When the 197Au Mössbauer spectrum of Au1 Ba2 P2 [C2/m] is calculated with r2SCAN+rVV10, the quadrupole splitting ΔEQ of Au is 5.55 mm/s, the electric field gradient Vzz at Au is 51.9 ×10²¹ V/m² and the Au-site field-gradient asymmetry parameter is 0.20. When the 193Ir Mössbauer spectrum of Al2 Ba1 Ir1 Zn1 [P4/mmm] is calculated with r2SCAN meta-GGA, the quadrupole splitting ΔEQ of Ir is -0.41 mm/s, the electric field gradient Vzz at Ir is -2.65 ×10²¹ V/m² and the Ir-site field-gradient asymmetry parameter is 0.00. We ran r2SCAN meta-GGA on the 193Ir Mössbauer spectrum of Ir1 N2 Ti4 [Cmcm] and found that its quadrupole splitting ΔEQ of Ir is 3.73 mm/s, its electric field gradient Vzz at Ir is 21.1 ×10²¹ V/m² and its Ir-site field-gradient asymmetry parameter is 0.96. When the 197Au Mössbauer spectrum of Ca5AuGa4 [P4/mmm] is calculated with r2SCAN meta-GGA, the quadrupole splitting ΔEQ of Au is -0.42 mm/s, the electric field gradient Vzz at Au is -3.99 ×10²¹ V/m² and the Au-site field-gradient asymmetry parameter is 0.00. When the 197Au Mössbauer spectrum of Au1 Ca1 Te3 Y1 [P2_1/m] is calculated with r2SCAN+rVV10, the quadrupole splitting ΔEQ of Au is 1.23 mm/s, the electric field gradient Vzz at Au is 11.1 ×10²¹ V/m² and the Au-site field-gradient asymmetry parameter is 0.54. When the 197Au Mössbauer spectrum of AgAu2GaTe4 [I-42m] is calculated with r2SCAN+rVV10, the quadrupole splitting ΔEQ of Au is -0.21 mm/s, the electric field gradient Vzz at Au is -2.01 ×10²¹ V/m² and the Au-site field-gradient asymmetry parameter is 0.00. We ran r2SCAN meta-GGA on the 197Au Mössbauer spectrum of Au1 Ca1 Sr1 [I4mm] and found that its quadrupole splitting ΔEQ of Au is -0.11 mm/s, its electric field gradient Vzz at Au is -1.05 ×10²¹ V/m² and its Au-site field-gradient asymmetry parameter is 0.00. We ran r2SCAN meta-GGA on the 197Au Mössbauer spectrum of Zr2Pt9Au [P4/mmm] and found that its quadrupole splitting ΔEQ of Au is 0.43 mm/s, its electric field gradient Vzz at Au is 4.01 ×10²¹ V/m² and its Au-site field-gradient asymmetry parameter is 0.00. When the 197Au Mössbauer spectrum of Ca3PtAu [P21/c] is calculated with r2SCAN meta-GGA, the quadrupole splitting ΔEQ of Au is -1.11 mm/s, the electric field gradient Vzz at Au is -10.3 ×10²¹ V/m² and the Au-site field-gradient asymmetry parameter is 0.29. We ran r2SCAN+rVV10 on the 193Ir Mössbauer spectrum of Ir1 La5 Sb2 [Pnma] and found that its quadrupole splitting ΔEQ of Ir is -1.75 mm/s, its electric field gradient Vzz at Ir is -9.99 ×10²¹ V/m² and its Ir-site field-gradient asymmetry parameter is 0.94. We ran r2SCAN meta-GGA on the 197Au Mössbauer spectrum of Al2 Au2 Pd3 [C2/m] and found that its quadrupole splitting ΔEQ of Au is 1.72 mm/s, its electric field gradient Vzz at Au is 14.8 ×10²¹ V/m² and its Au-site field-gradient asymmetry parameter is 0.79. We ran r2SCAN meta-GGA on the 193Ir Mössbauer spectrum of As2 Cs1 Ir2 [I4/mmm] and found that its quadrupole splitting ΔEQ of Ir is 1.76 mm/s, its electric field gradient Vzz at Ir is 11.4 ×10²¹ V/m² and its Ir-site field-gradient asymmetry parameter is 0.00. We ran r2SCAN meta-GGA on the 197Au Mössbauer spectrum of Au2 Pd5 Pt5 [P-1] and found that its quadrupole splitting ΔEQ of Au is -0.20 mm/s, its electric field gradient Vzz at Au is -1.66 ×10²¹ V/m² and its Au-site field-gradient asymmetry parameter is 0.83. When the 193Ir Mössbauer spectrum of Cl7 Ir1 Te7 [P-1] is calculated with r2SCAN+rVV10, the quadrupole splitting ΔEQ of Ir is -0.67 mm/s, the electric field gradient Vzz at Ir is -4.16 ×10²¹ V/m² and the Ir-site field-gradient asymmetry parameter is 0.47. We ran r2SCAN meta-GGA on the 193Ir Mössbauer spectrum of Heusler Ir2MnAl [Fm-3m] and found that its quadrupole splitting ΔEQ of Ir is 0.23 mm/s, its electric field gradient Vzz at Ir is 1.52 ×10²¹ V/m² and its Ir-site field-gradient asymmetry parameter is 0.00. We ran r2SCAN meta-GGA on the 193Ir Mössbauer spectrum of sodium hexafluoroiridate(IV) (Na2IrF6) [P4_2/mnm] and found that its quadrupole splitting ΔEQ of Ir is -6.63 mm/s, its electric field gradient Vzz at Ir is -42.9 ×10²¹ V/m² and its Ir-site field-gradient asymmetry parameter is 0.13.